DFT results

* amorphous indium-gallium oxide (1:1 In:Ga), O atom (bonded to 2 In and 2 Ga; 3.03 Å from the defect) at an O vacancy (charge +2; the missing O was bonded to 3 Ga; nearest metals Ga at 2.2 Å, Ga at 2.2 Å, Ga at 2.8 Å, Ga at 2.9 Å and Ga at 3.5 Å): r2SCAN (remark: such values missed their lab check; a learned potential made the glass) NQCC C_Q for ¹⁷O 3.28 MHz, electric field gradient asymmetry parameter 0.68
* cell of 16 BaO formula units in the NaCl structure with 1 Ca substituting for Ba, R3m, stress-free, axes apc ≤ bpc ≤ cpc: PBEsol (remark: the same calculation in r2SCAN+rVV10 missed its lab check; the cell is polar, so this may be a frozen ferroelectric's response) polar soft-mode frequency ωSM along a 96 1/cm, soft-mode frequency ωs in the b direction 96 1/cm, c-axis soft-mode frequency 96 1/cm, a-axis soft-mode contribution normalized to the a-axis ionic dielectric constant 0.49, soft-mode fraction of the ionic dielectric tensor component ε_ion,bb 0.49, c-axis soft-mode contribution normalized to the c-axis ionic dielectric constant 0.49